First-principles data

Crystal	Symmetry	Case	Functional	Remark	Result
monoclinic HfO2	P21/c	In on Hf's site next to interstitial H, net spin 0 μB at charge 0 and 1 μB at charge -1	r2SCAN meta-GGA	one charge is never the lowest (negative U); one charge would lose its carrier to a band; this method missed its lab check	acceptor level (0/-1) above Ev 4.74 eV; acceptor level (0/-1) below Ec -0.16 eV
4H-SiC	-	chlorine substituting for carbon paired with fluorine in an interstitial position, at the h site of C, total magnetic moment 0 μ_B for q = 0 and 1 μ_B for q = -1, metastable configuration for q = 0	HSE06 hybrid DFT	-	acceptor level (0/-1) above Ev 2.93 eV; acceptor level (0/-1) below Ec 0.21 eV
Hf1 O4 Zr1	Cmmm, #65	manganese substituting for zirconium	HSE06 hybrid DFT	less sure for a partly filled d or f shell; the carriers may be the host's own; a charge may not be stable; the host's gap may be too narrow; this method missed its lab check	donor level (+1/0) above Ev 0.48 eV; donor level (+1/0) below Ec 4.87 eV
alpha-Al2O3	R-3c	interstitial Ta	HSE06 hybrid DFT	a lower state may be missing; the guest may have taken a host atom's site; spin-orbit coupling matters here, and is left out; less sure for a partly filled d or f shell; an unsure finite-size correction; the host's gap may be too narrow; this method missed its lab check	transition level (+5/+4) above Ev 3.13 eV
HfSiO4	I41/amd	Be on Si's site	r2SCAN with HSE06 band edges + a polaron self-interaction correction	the host's gap may be too narrow; the carriers probably lie mostly on the host's atoms	double acceptor level (-1/-2) above Ev 2.02 eV; double acceptor level (-1/-2) below Ec 5.23 eV
C1 N4 Si2	Aea2, #41	vanadium substituting for carbon	r2SCAN with HSE06 band edges	not converged with the cell's size; less sure for a partly filled d or f shell; a charge may not be stable; the carriers may be the host's own; the host's gap may be too narrow; this method missed its lab check	double donor level (+2/+1) above Ev 0.03 eV; double donor level (+2/+1) below Ec 5.74 eV
S3 Se1 Zn4	P-43m, #215	bismuth substituting for zinc, ordered alloy	DD-RSH-CAM	spin-orbit coupling matters here, and is left out	double donor level (+2/+1) above Ev 0.38 eV; double donor level (+2/+1) below Ec 3.33 eV; donor level (+1/0) above Ev 2.62 eV; donor level (+1/0) below Ec 1.08 eV; acceptor level (0/-1) above Ev 3.22 eV; acceptor level (0/-1) below Ec 0.49 eV
Al1 N1	-	germanium substituting for aluminum paired with a nitrogen vacancy defect, M_tot = 0 μ_B at q = 0, M_tot = 1 μ_B at q = -1, metastable state at q = 0	DD-r2SCAN	one charge is never the lowest (negative U)	acceptor level (0/-1) above Ev 5.22 eV; acceptor level (0/-1) below Ec 1.43 eV
YAG (Y3Al5O12)	Ia-3d	K on Al's site, on the 16a site with 6 O neighbours at a mean 1.92 Å	HSE06 hybrid DFT	a charge may not be stable; the host's gap may be too narrow	acceptor level (0/-1) above Ev 1.16 eV; acceptor level (0/-1) below Ec 5.12 eV
GaAlSb2	P-4m2	P on Ga's site, an ordered alloy	HSE06 hybrid DFT	spin-orbit coupling matters here, and is left out	donor level (+1/0) above Ev 0.60 eV; donor level (+1/0) below Ec 0.49 eV
zincblende ZnS	F-43m, #216	chromium in an interstitial position	DD-RSH-CAM	a lower state may be missing; less sure for a partly filled d or f shell; this method missed its lab check	double donor level (+2/+1) above Ev 1.76 eV; double donor level (+2/+1) below Ec 2.34 eV
beta-Si3N4	P6_3/m, #176	magnesium substituting for silicon paired with a silicon-on-nitrogen antisite defect, N site in a shell of 3 Si, mean radius 1.73 Å, charge states +1 and 0 with net moments of 0 μB and 1 μB respectively	HSE06 hybrid DFT	-	donor level (+1/0) above Ev 3.03 eV; donor level (+1/0) below Ec 2.74 eV
monoclinic ZrO2	P21/c	Ti on Zr's site next to interstitial O, in its lowest form at each charge	HSE06 hybrid DFT	not checked against measurements	donor level (+1/0) above Ev 1.29 eV; pressure coefficient of the (+1/0) transition level relative to the valence band maximum -1 meV/GPa; rate of change with pressure of EC − ET for the (+1/0) level -2 meV/GPa
phosphorus atom replacing chlorine in a free-standing BiOCl monolayer	-	-	HSE06 hybrid DFT	a shallow level, mostly set by the cell's size; depends on the cell's size; one charge is never the lowest in HSE06 (negative U); such values missed their lab check	double donor level (+2/+1) above Ev 3.39 eV; double donor level (+2/+1) below Ec 0.38 eV; absolute (+2/+1) transition level (vacuum level = 0) -4.79 eV